formula	symmetry	system	method	remark	E_f [eV]
monoclinic BaPd2S4	P21/m	neutral vacant Pd site (Vac(Pd)), in the palladium-rich limit, 2e position at fractional coordinates 0.52, 0.25, 0.01	DFT-r2SCAN	-	2.5
orthorhombic tricalcium disilicate (Ca3Si2O7)	Ima2	neutral vacant Si site (Vac(Si)), 8c position, (x, y, z) = (0.1, 0.06, 0.42), silicon-rich environment	DFT-r2SCAN	-	12.0
tetragonal niobium tetratelluride (NbTe4)	P4/ncc	neutral vacant Te site (Vac(Te)), Wyckoff position 16g (0.03, 0.15, 0.67), Te-rich limit	r2SCAN+rVV10	-	0.7
L12 LuAl3	-	neutral vacant Lu site (Vac(Lu)), under lutetium-rich conditions	DFT-r2SCAN	-	2.5
orthorhombic Cu2Cr3HfS8	Pmna	neutral vacant Cu site (Vac(Cu)), under copper-rich conditions	DFT-r2SCAN	-	1.5
hexagonal CaNb4O11	P6322	neutral vacant Nb site (Vac(Nb)), Wyckoff position 6g (0.64, 0, 0), Nb-rich limit	DFT-r2SCAN	-	13.8
tetragonal MgNi2O4	I41/a	neutral vacant Mg site (Vac(Mg)), under magnesium-rich conditions	r2SCAN+U	-	7.4
cubic Zn4P6ON12	I-43m	neutral vacant P site (Vac(P)), under phosphorus-rich conditions	DFT-r2SCAN	-	8.4
orthorhombic La5Ni2Al3	Cmcm	neutral vacant Al site (Vac(Al)), 4c position, (x, y, z) = (0, 0.62, 0.25), aluminum-rich environment	DFT-r2SCAN	-	2.2
CsCl-type cobalt monosilicide	-	neutral vacant Si site (Vac(Si)), under silicon-rich conditions	DFT-r2SCAN	-	-1.1
1T-titanium(IV) sulfide	-	neutral vacant S site (Vac(S)), under sulfur-rich conditions	r2SCAN+rVV10	-	1.8
SrBi2Ta2O9	Aea2	neutral O vacancy, site 8b at 0.25 0.25 0.8, O-rich	DFT-r2SCAN	Another defect let the crystal relax to a form that is 5 meV per atom lower, so the crystal is unstable at 0 K	3.6
orthorhombic titanium(III) oxychloride (TiOCl)	Pmmn	neutral vacant O site (Vac(O)), under oxygen-rich conditions	r2SCAN+U+rVV10	-	6.5
tetragonal GaAlP2	P-4m2	neutral vacant Al site (Vac(Al)), under aluminum-rich conditions	DFT-r2SCAN	-	5.3
monoclinic titanium triselenide (TiSe3)	P21/m	neutral vacant Se site (Vac(Se)), in the selenium-rich limit, 2e position at fractional coordinates 0.61, 0.25, 0.83	r2SCAN+rVV10	-	0.3
stillwellite-type barium borophosphate	-	neutral vacant P site (Vac(P)), under phosphorus-rich conditions	DFT-r2SCAN	-	11.9
orthorhombic Ti2GeSi	Amm2	neutral vacant Si site (Vac(Si)), under silicon-rich conditions	DFT-r2SCAN	-	2.2
rhombohedral La4Ti3O12	R-3	neutral vacant Ti site (Vac(Ti)), 6c position, (x, y, z) = (0, 0, 0.42), titanium-rich environment	DFT-r2SCAN	-	13.5
LaCoC2	Cc	neutral La vacancy, La-rich	DFT-r2SCAN	-	4.8
orthorhombic TaNi2Te2	Pnma	neutral vacant Te site (Vac(Te)), 4c position, (x, y, z) = (0.09, 0.25, 0.89), tellurium-rich environment	r2SCAN+rVV10	-	2.2
tetragonal Ba3Sn2O7	I4/mmm	neutral vacant Ba site (Vac(Ba)), in the barium-rich limit, 4e position at fractional coordinates 0, 0, 0.19	DFT-r2SCAN	-	9.2
monoclinic CaCuP2O7	P21/c	neutral vacant O site (Vac(O)), in the oxygen-rich limit, 4e position at fractional coordinates 0.5, 0.65, 0.15	DFT-r2SCAN	-	3.9
orthorhombic TaCoP	Pnma	neutral vacant P site (Vac(P)), under phosphorus-rich conditions	DFT-r2SCAN	-	3.0
tetragonal Nb2CrB2	P4/mbm	neutral vacant Cr site (Vac(Cr)), under chromium-rich conditions	DFT-r2SCAN	-	2.1